DFT results

Ge₄TeF₆ (R3); vdW-DF-C09 (remark: doubtful); hole mass (harmonic mean over directions) 0.431 m_e
Zr₆RuGa₂ (P-62m); HSEsol; volume 19.7 Å³ per atom
Sr₂Ca₂Sn₃GeN₄ (Pm); DFT (r2SCAN); density of states within about 0.4 eV of the Fermi level 0.176 states/eV per atom
tetragonal Heusler MnRh₂Sb; DFT (r2SCAN); volume 15.3 Å³ per atom